L12 Al3Sc (Pm-3m), Zn on Sc's site | DFT-PBEsol (remark: not checked against measurements) | formation energy relative to the unstrained crystal at -1.5% hydrostatic volume strain -1 meV | formation energy relative to the unstrained crystal at +1.5% hydrostatic volume strain -1 meV | E_f(ε) − E_f(0) for biaxial strain ε = -2% in the (001) plane -22 meV | E_f(ε) − E_f(0) for biaxial strain ε = +2% in the (001) plane -16 meV | formation energy change ΔE_form (uniaxial stress ∥ [100], -1% strain) -3 meV | formation energy change ΔE_form (uniaxial stress ∥ [100], +1% strain) -2 meV
the reaction Ir(MeCp)(cod)(g) + 14 NH3(g) → Ir(s) + 14 HCN(g) + 47/2 H2(g), cod: 1,5-cyclooctadiene | optB88-vdW//rev-vdW-DF2 (remark: this method missed its lab check, putting depositions too far uphill) | reaction energy from total electronic energies 28.58 eV | ΔG at 200 °C with each gas at 1 bar 8.48 eV | ΔG at 300 °C with each gas at 1 bar 5.42 eV | ΔG at 400 °C with each gas at 1 bar 2.31 eV
extra Li atom in OSG (SiCOH) in which one quarter of the bridges are CH2, q = +1 e, averaged over the simulation cells | PBEsol on r²SCAN geometries (remark: not checked against measurements; the glass is a bond-switching model) | diffusion barrier for 10 Å of travel starting at the global-minimum site 0.65 eV
surface reaction SiH2F2* → SiHF2* + H* on the Si-terminated MnP-type RhSi(011) surface (axes b < a < c) | rev-vdW-DF2 (remark: not checked against measurements) | surface reaction energy ΔE, each adsorbate in its own cell -0.92 eV
amorphous multicomponent oxide with In, Ga and Zn cations in a mole ratio of 3:1:2, In atom (neighbours O at 2.18, 2.19, 2.20, 2.26 and 2.38 Å; H at 1.79 Å; nearest metal Zn at 3.04 Å; 1.79 Å from the defect) at an O vacancy holding one H (charge +1; as H on metal; the missing O was bonded to 3 In; nearest metals In at 2.0 Å, In at 2.3 Å, In at 2.5 Å, Zn at 3.6 Å and In at 3.7 Å) | HSE06 on r²SCAN geometries (remark: such values missed their lab check, which had only other elements; a learned potential made the glass) | ¹¹⁵In C_Q -304 MHz | quadrupolar asymmetry 0.56
gaseous Hf(OMe)4, name: tetramethoxohafnium | binary-encounter-Bethe (BEB) theory on Hartree-Fock orbitals with an ωB97M-V threshold (remark: not checked against measurements; Hartree-Fock's electronic state may differ from DFT's) | total electron-impact ionization cross section at 10 eV 0.0912 Å² | total electron-impact ionization cross section at 12 eV 0.723 Å² | total electron-impact ionization cross section at 15 eV 2.54 Å² | total electron-impact ionization cross section at 20 eV 6.54 Å² | total electron-impact ionization cross section at 30 eV 13.3 Å² | total electron-impact ionization cross section at 50 eV 19.4 Å²
individual Re atom on free-standing graphene with a pore-6 defect (six atoms of one ring removed), its 6 edge atoms each decorated with a single H | r²SCAN+rVV10 (remark: this method missed its lab check; a lower state that displaces an atom of the sheet isn't counted) | energy at the most stable site relative to bulk Re 7.15 eV | most favorable site energy, adatom on the perfect sheet as reference -0.64 eV
β-ZrF4(100) with one added ZrF4 unit, ligand transfer F* + SiCl4 → Cl* + SiFCl3, which hands Cl to the added Zr atom (originally bonded to 6 F), surface unit cell of 1.54 nm² | ωB97M-V//r²SCAN+rVV10 (remark: r2SCAN+rVV10 missed its lab check on barriers) | barrier height measured from the adsorbed state 0.67 eV | transition state energy with respect to the separated reactants 0.21 eV | reverse reaction barrier with the products still adsorbed 0.92 eV | maximum energy climb along the path through desorption, from any state to a later one 0.67 eV